DFT results

Within BEEF-vdW, GeSnTe<sub>4</sub> (space group Cmc2<sub>1</sub>, orthorhombic) (remark: doubtful: it includes the strain energy of another functional's geometry) is found to have a formation energy of -0.04 eV per atom.